DFT results

Compound; Case; Theory; Remark; Result
In-Ga-Zn oxide (amorphous, 1:3:2 metal atomic ratio); "O atom (bonded to 2 Ga and 1 Zn; to 1 In, 2 Ga and 1 Zn without the defect; 2.58 Å from the defect) at an O vacancy holding one H (charge -1; as H on metal; the missing O was bonded to 2 In and 1 Ga; nearest metals Ga at 1.8 Å, In at 1.8 Å, In at 2.0 Å, Ga at 3.2 Å and Ga at 3.2 Å)"; DFT (r2SCAN); "such values missed their lab check; a learned potential made the glass; it may ionize in a larger cell; metals trap two of the electrons, and in HSE06 such forms are almost never as stable as charge +1"; "quadrupole coupling C_Q of ¹⁷O 5.64 MHz; field-gradient asymmetry η 0.63"
amorphous InGaZnO4 of low density (5.53 g/cm³); "O atom (bonded to 2 In and 1 Ga; 1.94 Å from the defect) at interstitial H (charge -1; as a hydroxyl; nearest metals In at 2.6 Å, In at 2.7 Å, In at 2.9 Å, Ga at 3.1 Å and In at 3.3 Å)"; LAK on r2SCAN geometries; "such values missed their lab check; a learned potential made the glass; metals trap two of the electrons, and in HSE06 such forms are almost never as stable as charge +1"; quadrupole coupling C_Q of ¹⁷O 3.84 MHz
In-Ga-Zn oxide (amorphous, 3:2:1 metal atomic ratio); "O atom (neighbours Ga at 1.92 Å (which has 3 O), In at 2.13 Å (6 O), In at 2.16 Å (5 O); 3.0 Å from the defect) at an O vacancy (charge 0; the missing O was bonded to 3 In and 1 Ga; nearest metals Ga at 1.4 Å, In at 1.8 Å, In at 2.3 Å, In at 2.9 Å and Ga at 3.7 Å)"; LAK on r2SCAN geometries; "such values missed their lab check; a learned potential made the glass; the structure isn't a minimum in HSE06"; "quadrupole coupling C_Q of ¹⁷O 2.38 MHz; field-gradient asymmetry η 0.83"
In-Ga-Zn oxide (amorphous, 5:1:6 metal atomic ratio); O atom (bonded to 2 In, 1 Ga and 1 Zn at 1.84 to 2.47 Å), undefected host, quenched structure no. 4; r2SCAN with semicore states; "such values missed their lab check; a learned potential made the glass"; quadrupole coupling C_Q of ¹⁷O 3.05 MHz
In-Ga-Zn oxide (amorphous, 3:1:2 metal atomic ratio); "O atom (bonded to 2 In, 1 Ga and 1 Zn; 3.37 Å from the defect) at an O vacancy holding one H (charge +1; as H on metal; the missing O was bonded to 4 In; nearest metals In at 2.1 Å, In at 2.3 Å, In at 2.3 Å, In at 2.5 Å and Ga at 3.5 Å)"; LAK on r2SCAN geometries; "such values missed their lab check; a learned potential made the glass"; quadrupole coupling C_Q of ¹⁷O 2.23 MHz
indium gallium oxide (amorphous, 3 In per 1 Ga); "O atom (bonded to 3 In; to 4 In without the defect; 2.05 Å from the defect) at an O vacancy (charge 0; the missing O was bonded to 4 In; nearest metals In at 1.8 Å, In at 2.2 Å, In at 2.3 Å, In at 2.4 Å and Ga at 3.6 Å)"; LAK on r2SCAN geometries; "such values missed their lab check; a learned potential made the glass; the sign means little, as η is near 1"; quadrupole coupling C_Q of ¹⁷O -3.68 MHz
In-Ga-Zn oxide (amorphous, 1:1:2 metal atomic ratio); "O atom (bonded to 2 In and 2 Zn; 3.68 Å from the defect) at an O vacancy holding two H (charge +2; as one H on metal and a hydroxyl; the missing O was bonded to 3 In and 1 Zn; nearest metals Zn at 1.9 Å, In at 2.0 Å, In at 2.3 Å, In at 2.9 Å and Zn at 3.7 Å)"; LAK on r2SCAN geometries; "such values missed their lab check; a learned potential made the glass"; quadrupole coupling C_Q of ¹⁷O -2.24 MHz
amorphous In-Zn oxide (In:Zn = 2:1); "O atom (bonded to 4 In; 3.25 Å from the defect) at an O vacancy (charge +2; the missing O was bonded to 4 In; nearest metals In at 2.0 Å, In at 2.1 Å, In at 2.3 Å, In at 2.6 Å and In at 3.4 Å)"; DFT (r2SCAN); "such values missed their lab check; a learned potential made the glass"; "quadrupole coupling C_Q of ¹⁷O -1.98 MHz; field-gradient asymmetry η 0.83"
In-Ga-Zn oxide (amorphous, 2:1:1 metal atomic ratio); "O atom (bonded to 2 In and 1 Ga; 3.77 Å from the defect) at an O vacancy (charge +2; the missing O was bonded to 2 In and 1 Ga; nearest metals In at 2.2 Å, Ga at 2.9 Å, Zn at 3.2 Å, In at 3.4 Å and Ga at 3.8 Å)"; LAK on r2SCAN geometries; "such values missed their lab check; a learned potential made the glass"; quadrupole coupling C_Q of ¹⁷O 5.06 MHz
In-Ga-Zn oxide (amorphous, 1:4:1 metal atomic ratio); "O atom (bonded to 3 Ga; 3.17 Å from the defect) at an O vacancy (charge +2; the missing O was bonded to 1 In and 2 Ga; nearest metals In at 2.2 Å, Ga at 2.7 Å, Ga at 2.8 Å, In at 3.3 Å and Ga at 3.5 Å)"; HSE06 on r2SCAN geometries; "such values missed their lab check; a learned potential made the glass"; quadrupole coupling C_Q of ¹⁷O 4.41 MHz
indium gallium oxide (amorphous, 1 In per 5 Ga); O atom (bonded to 1 In and 2 Ga at 1.85 to 2.11 Å) (the higher in coupling of 2 such), undefected host, quenched structure no. 2; LAK on r2SCAN geometries; "such values missed their lab check; a learned potential made the glass"; quadrupole coupling C_Q of ¹⁷O 4.82 MHz
In-Ga-Zn oxide (amorphous, 3:1:1 metal atomic ratio); "O atom (bonded to 4 In and 1 Zn; 2.66 Å from the defect) at an O vacancy holding one H (charge -1; as H on metal; the missing O was bonded to 2 In and 2 Zn; nearest metals Zn at 2.0 Å, In at 2.3 Å, In at 2.4 Å, Ga at 2.5 Å and Zn at 2.6 Å)"; HSE06 on r2SCAN geometries; "such values missed their lab check; a learned potential made the glass; it may ionize in a larger cell; metals trap two of the electrons, and in HSE06 such forms are almost never as stable as charge +1"; quadrupole coupling C_Q of ¹⁷O -2.22 MHz
In-Ga-Zn oxide (amorphous, 1:1:4 metal atomic ratio); O atom (bonded to 1 Ga and 3 Zn at 1.91 to 2.00 Å), undefected host, quenched structure no. 1; HSE06 on r2SCAN geometries; "such values missed their lab check; a learned potential made the glass"; quadrupole coupling C_Q of ¹⁷O 2.07 MHz
amorphous In2O3; O atom (bonded to 4 In at 2.19 to 2.40 Å), defect-free, quenched sample 2; HSE06 on r2SCAN geometries; "such values missed their lab check; a learned potential made the glass"; quadrupole coupling C_Q of ¹⁷O 2.65 MHz
In-Ga-Zn oxide (amorphous, 4:1:1 metal atomic ratio); "O atom (bonded to 2 In and 2 Ga; 3.51 Å from the defect) at interstitial H (charge +1; as a hydroxyl; nearest metals In at 2.7 Å, In at 2.7 Å, In at 2.8 Å, In at 3.0 Å and In at 3.1 Å)"; DFT (r2SCAN); "such values missed their lab check; a learned potential made the glass; the structure isn't a minimum in HSE06; includes a lasting rearrangement of the glass"; "quadrupole coupling C_Q of ¹⁷O -1.87 MHz; field-gradient asymmetry η 0.57"
amorphous In-Ga-Zn oxide (In:Ga:Zn = 2:1:2); "O atom (bonded to 1 In and 2 Zn; 1.73 Å from the defect) at interstitial H (charge -1; as a hydroxyl; nearest metals Zn at 2.6 Å, In at 2.7 Å, In at 2.7 Å, In at 2.8 Å and Zn at 3.0 Å)"; DFT (r2SCAN); "such values missed their lab check; a learned potential made the glass; metals trap two of the electrons, and in HSE06 such forms are almost never as stable as charge +1; includes a lasting rearrangement of the glass; the sign means little, as η is near 1"; "quadrupole coupling C_Q of ¹⁷O 3.21 MHz; field-gradient asymmetry η 0.99"